First-principles data

Q: What does PBEsol give for LaMnAl2 (space group P4/mmm)?
A: The a is 3.049 Å, the c is 7.639 Å, the mass density is 5.793 g/cc and the mean nearest-neighbor separation is 2.667 Å.

Task: estimate the PBE+D3(BJ) result for orthorhombic ordered W0.25Mo0.75S2 (space group Pmm2) (at 3 GPa).
Answer: a 3.124 Å, cell parameter along the b axis 11.72 Å, c 5.412 Å, mass density 6.103 g/cc, mean nearest-neighbor separation 2.391 Å and shortest center-to-vertex distance in the S coordination polyhedron 2.389 Å

Q: What does PBE+D3(BJ) give for trigonal S3TaTeW (space group P3m1)?
A: The a is 3.313 Å, the c is 12.35 Å, the mass density is 8.328 g/cc and the mean nearest-neighbor separation is 2.492 Å.

Task: estimate the PBE result for cubic NiO (remark: not the ground state; doubtful).
Answer: a 4.213 Å and mean nearest-neighbor separation 2.106 Å
In the lab, NiO (Fm-3m) shows a = 4.18 Å.

Q: What does PBE give for hexagonal CdSe6SiW6 (space group P-6)?
A: The a is 8.407 Å, the c is 4.607 Å, the mass density is 10.11 g/cc and the mean nearest-neighbor separation is 2.686 Å.

Task: estimate the PBEsol result for cubic intermetallic MnRhNiSn (space group F-43m) (at 15 GPa).
Answer: a 5.963 Å, mass density 10.50 g/cc, mean nearest-neighbor separation 2.582 Å, shortest center-to-vertex distance in the Sn coordination polyhedron 2.582 Å, distance from tin to the furthest atom in its first coordination sphere 2.582 Å and relative volume change -6.854 %

Task: estimate the PBE result for tetragonal rutile O2Sn (+3% isotropic strain within the (001) plane).
Answer: a 4.965 Å, c 3.180 Å, mass density 6.385 g/cc, mean nearest-neighbor separation 2.086 Å, shortest center-to-vertex distance in the O coordination polyhedron 2.086 Å and distance from oxygen to the furthest atom in its first coordination sphere 2.161 Å
Measurements on unstrained O2Sn (rutile, P42/mnm) find a = 4.737, c = 3.186 Å (low temperature). Measurements on unstrained O2Sn (tetragonal, P42/mnm) find a density of 6950 kg/m³ (293 K).

Q: What does r2SCAN+D3(BJ) give for monoclinic ordered MoSe0.75Te1.25 (space group Pm) (at 4 GPa)?
A: The a is 6.100 Å, the cell parameter along the b axis is 3.377 Å, the c is 12.90 Å, the mass density is 7.879 g/cc, the mean nearest-neighbor separation is 2.624 Å and the shortest center-to-vertex distance in the Se coordination polyhedron is 2.509 Å.

Task: estimate the PBE result for monoclinic magnesium cobalt oxide MgCoO2 (space group Cm) (+1% isotropic strain within the (100) plane).
Answer: a 5.595 Å, cell parameter along the b axis 3.307 Å, c 5.206 Å, mass density 3.973 g/cc, mean nearest-neighbor separation 1.960 Å and shortest center-to-vertex distance in the Co coordination polyhedron 1.953 Å

Q: What does PBEsol give for rhombohedral copper tantalum oxide CuTaO3 (space group R-3c) (at 4 GPa)?
A: The a is 5.138 Å, the c is 14.09 Å, the mass density is 9.045 g/cc, the mean nearest-neighbor separation is 1.962 Å and the mean bond length between the Cu site and its 3 nearest neighbours is 1.955 Å.

Q: What does PBE give for monoclinic ordered W0.375Mo0.625N (space group Cm) (+3% isotropic strain within the (001) plane)?
A: The a is 10.25 Å, the cell parameter along the b axis is 5.920 Å, the c is 5.586 Å, the mass density is 11.21 g/cc, the mean nearest-neighbor separation is 2.168 Å and the shortest center-to-vertex distance in the W coordination polyhedron is 2.139 Å.

Task: estimate the r²SCAN result for NaAgO (space group Pnma) (at 8 GPa).
Answer: a 6.560 Å, cell parameter along the b axis 3.053 Å, c 7.656 Å, mass density 6.361 g/cc, mean nearest-neighbor separation 2.222 Å and mean bond length between the O site and its 9 nearest neighbours 2.468 Å

Q: What does rVV10 give for orthorhombic ordered W0.25Mo0.75Te2 (space group Pmm2) (-1% isotropic strain within the (010) plane)?
A: The a is 3.562 Å, the cell parameter along the b axis is 14.31 Å, the c is 6.172 Å, the mass density is 7.877 g/cc, the mean nearest-neighbor separation is 2.759 Å and the shortest center-to-vertex distance in the Mo coordination polyhedron is 2.758 Å.

Task: estimate the r²SCAN result for Al4NPSb2 (space group R3m) (at 2 GPa).
Answer: a 3.897 Å, c 39.06 Å, mass density 3.845 g/cc, mean nearest-neighbor separation 2.286 Å, shortest center-to-vertex distance in the P coordination polyhedron 2.331 Å and distance from phosphorus to the furthest atom in its first coordination sphere 2.393 Å

Task: estimate the PBE result for GaAlPSb (space group R3m) (+1% biaxial strain in the (0001) plane).
Answer: a 4.174 Å, c 20.29 Å, mass density 4.058 g/cc, mean nearest-neighbor separation 2.476 Å, shortest center-to-vertex distance in the Sb coordination polyhedron 2.612 Å and distance from antimony to the furthest atom in its first coordination sphere 2.692 Å

Task: estimate the rev-vdW-DF2 result for PbSi3C2Ge2 (space group P3m1) (at 6 GPa).
Answer: a 3.134 Å, c 14.66 Å, mass density 6.134 g/cc, mean nearest-neighbor separation 2.133 Å and average distance from the Pb site to its first coordination shell 2.410 Å

Task: estimate the PBE+U result for trigonal lanthanum iron zirconium oxide La3Fe5ZrO14 (space group P321).
Answer: a 8.349 Å and c 5.303 Å

Task: estimate the PBEsol result for orthorhombic intermetallic Mn2FeNi9 (space group Cmmm) (-2% isotropic strain within the (001) plane).
Answer: a 4.849 Å, cell parameter along the b axis 14.56 Å, c 3.584 Å, mass density 9.110 g/cc, mean nearest-neighbor separation 2.413 Å and shortest center-to-vertex distance in the Ni coordination polyhedron 2.404 Å

Task: estimate the PBE result for tetragonal strontium nickel germanide SrNi4Ge2 (space group I4/mcm).
Answer: a 7.614 Å and c 7.308 Å

Q: What does PBEsol give for Ga4Al2P5As (space group Cm)?
A: The a is 14.39 Å, the cell parameter along the b axis is 3.868 Å, the c is 9.241 Å, the mass density is 3.778 g/cc, the mean nearest-neighbor separation is 2.363 Å and the lattice parameter β (conventional cell) is 105.9 °.

Q: What does PBE+D3(BJ) give for monoclinic tantalum tungsten sulfide Ta2WS6 (space group Cm) (-1% isotropic strain within the (001) plane)?
A: The a is 5.584 Å, the cell parameter along the b axis is 9.672 Å, the c is 6.228 Å, the mass density is 7.638 g/cc, the mean nearest-neighbor separation is 2.422 Å and the shortest center-to-vertex distance in the S coordination polyhedron is 2.413 Å.

Q: What does PBE+U give for Eu5Al2Sb6 (space group Pbam)?
A: The a is 12.63 Å, the cell parameter along the b axis is 14.56 Å and the c is 4.581 Å.

Q: What does LDA give for orthorhombic intermetallic LaNiGa2 (space group Cmmm) (+2.25% isotropic strain within the (001) plane)?
A: The a is 4.252 Å, the cell parameter along the b axis is 17.64 Å, the c is 4.077 Å, the mass density is 7.320 g/cc, the mean nearest-neighbor separation is 2.609 Å and the shortest center-to-vertex distance in the Ni coordination polyhedron is 2.400 Å.

Q: What does PBE give for monoclinic AlAs5Ga6P2 (space group Cm) (+1% strain applied along the [100] axis)?
A: The a is 17.65 Å, the cell parameter along the b axis is 4.006 Å, the c is 9.823 Å, the mass density is 4.559 g/cc, the mean nearest-neighbor separation is 2.438 Å and the shortest center-to-vertex distance in the Al coordination polyhedron is 2.394 Å.

Task: estimate the PBEsol result for β′-NbRu (-0.5% strain applied along the [110] axis).
Answer: a 3.026 Å, c 3.371 Å, mass density 10.44 g/cc, mean nearest-neighbor separation 2.717 Å, shortest center-to-vertex distance in the Ru coordination polyhedron 2.717 Å and distance from ruthenium to the furthest atom in its first coordination sphere 3.371 Å
Experiment gives unstrained NbRu (β' martensite, tetragonal, P4/mmm) a = 3.11 Å (intermediate-temperature phase).

Task: estimate the PBEsol result for trigonal CGe2Si4Sn (space group P3m1) (P3m1-type order, 8% pairs of dissimilar atoms).
Answer: a 3.769 Å, c 12.73 Å, mass density 4.117 g/cc and mean nearest-neighbor separation 2.246 Å

Task: estimate the PBE result for orthorhombic hafnium zirconium vanadium nitride HfZr2VN4 (space group Pmm2) (+2.4% strain applied along the [010] axis).
Answer: a 3.168 Å, cell parameter along the b axis 4.624 Å, c 6.308 Å, mass density 8.409 g/cc, mean nearest-neighbor separation 2.207 Å and shortest center-to-vertex distance in the Hf coordination polyhedron 2.179 Å

Task: estimate the PBEsol result for orthorhombic hafnium zirconium nitride HfZrN (space group Cmmm) (-1.6% isotropic strain within the (100) plane).
Answer: a 7.536 Å, cell parameter along the b axis 7.491 Å, c 3.195 Å, mass density 10.45 g/cc, mean nearest-neighbor separation 2.216 Å and shortest center-to-vertex distance in the N coordination polyhedron 2.212 Å

Q: What does PBE give for hexagonal ordered Sc0.25Ga0.75N (space group P-6m2) (at 1.5 GPa)?
A: The a is 3.470 Å, the c is 9.076 Å, the mass density is 5.442 g/cc, the mean nearest-neighbor separation is 2.003 Å, the shortest center-to-vertex distance in the N coordination polyhedron is 2.003 Å and the distance from nitrogen to the furthest atom in its first coordination sphere is 2.320 Å.

Task: estimate the PBEsol result for Ca2NH (space group P-3m1) (-1% uniaxial strain along [0001]).
Answer: a 3.466 Å, c 6.016 Å, mass density 2.526 g/cc, mean nearest-neighbor separation 2.440 Å, shortest center-to-vertex distance in the Ca coordination polyhedron 2.369 Å and distance from calcium to the furthest atom in its first coordination sphere 2.651 Å

Q: What does PBE give for orthorhombic OSeTlY (space group Pmm2) (+0.8% isotropic strain within the (010) plane)?
A: The a is 3.839 Å, the cell parameter along the b axis is 4.595 Å, the c is 6.754 Å, the mass density is 5.411 g/cc, the mean nearest-neighbor separation is 2.510 Å and the shortest center-to-vertex distance in the Tl coordination polyhedron is 2.977 Å.

Q: What does PBEsol give for trigonal Al3As2P (space group P3m1)?
A: The a is 3.967 Å, the c is 9.717 Å, the mass density is 3.282 g/cc, the mean nearest-neighbor separation is 2.412 Å, the shortest center-to-vertex distance in the As coordination polyhedron is 2.441 Å and the distance from arsenic to the furthest atom in its first coordination sphere is 2.458 Å.